Computed values

* ZnInGaO4 (R3m), Sb on Ga's site, ordered model, charge +2, no free-carrier scattering, 1e20 defects/cm³: HSE06 (partly with r2SCAN force constants) + T-matrix and Boltzmann transport (remark: the same calculation in r2SCAN missed its lab check on dopants that give free carriers; the defect's scattering is probably a little low; the real, disordered material conducts heat much less well) in-plane (⊥ c) lattice thermal conductivity at room temperature 24.5 W m-1 K-1, c-axis lattice thermal conductivity κL at room temperature 18.4 W m-1 K-1
* breaking of the Ga–O bond in the [Ga(OH)3-OSi(OH)3]⁻ cluster model of gallium silicate by aqueous OH⁻, microsolvated by 3 additional H2O, c(etchant) = 1 mol/L, bond hydrolysis: ωB97M-V/SMD//B3LYP-D4 (remark: this method missed its lab check; continuum solvation is poor at so high a charge; includes the metal's uptake of water; the metal may hold too few waters; forms with a further bridge, which can be much lower, were left out) ΔG of the reactant complex vs. separated reactants (25 °C) -4.7 kJ mol⁻¹, ΔG(separated reactants → TS) at 25 °C for Ga–O rupture 30.6 kJ mol⁻¹, product-complex free energy at 25 °C, referenced to the free reactants 13.1 kJ mol⁻¹
* W(110) with its terrace covered by 3.5 Cl per nm², etch step *WOCl + *Cl → WOCl2(g) (the W is an adatom, and takes Cl from the terrace), simulation cell with a 1.13 nm² cross-section parallel to the surface: RPBE//r2SCAN+rVV10 (remark: not checked against measurements; the open-shell product is less sure) highest overall barrier between any state and a later state, with the desorption step counted 4.22 eV
* amorphous InGaZnO_x (In/Ga/Zn molar ratio 1/1/2), In atom (bonded to 6 O; 3.98 Å from the defect) at an O vacancy holding two H (charge +2; as one H on metal and a hydroxyl; the missing O was bonded to 1 In and 3 Zn; nearest metals Zn at 2.0 Å, Zn at 2.0 Å, In at 2.1 Å, Zn at 2.4 Å and Zn at 3.6 Å): LAK on r2SCAN geometries (remark: such values missed their lab check, which had only other elements; a learned potential made the glass) ¹¹⁵In NQCC (C_Q) -110 MHz
* amorphous InGaZnO_x (In/Ga/Zn molar ratio 3/1/2), In atom (neighbours O at 2.08, 2.16, 2.16 and 2.29 Å; H at 1.79 Å; nearest metal In at 2.99 Å; 1.79 Å from the defect) at interstitial H (charge -1; as H on metal; nearest metals In at 1.8 Å, In at 2.1 Å, Zn at 2.6 Å, Ga at 3.1 Å and In at 3.2 Å): HSE06 ΔSCF on r2SCAN geometries (remark: not checked against measurements; a learned potential made the glass; usually not the lowest form at this charge; without the cell's charged background, about 0.2 eV higher per unit of positive charge) XPS chemical shift ΔEb of the In 3d level relative to its mean in the defect-free film 0.07 eV
* a free-standing (210) film of 16 cation layers cut from rock salt (Fm-3m) MgO, 2×1 cell, with 4 H2O taken up on each face per 39 Å² cell: one-shot HSE06 on r2SCAN+rVV10 orbitals and geometries (remark: the same calculation in r2SCAN+rVV10 missed its lab check) surface energy σ (mean of both faces, relative to the crystal and free H2O at 0 K) -0.42 J/m2, E_ads per H2O on the clean slab (negative if exothermic) -1.321 eV
* gaseous ZnCl(NEt2)⁺, doublet, cation of: chloro(diethylamido)zinc: ωB97X-D3(BJ) ZPVE 3.777 eV
* rutile TiO2 (P42/mnm, no. 136), palladium substitutional on titanium (PdTi), optimal growth conditions for doping, Pd at -0.08 eV and Ti at -7.76 eV on a chemical-potential scale where the pure elements are 0: r2SCAN with HSE06 band edges (remark: a lower state may be missing; not checked against measurements) formation energy (charge -3, Fermi level at VBM) 8.15 eV, formation energy (charge -4, Fermi level at VBM) 11.21 eV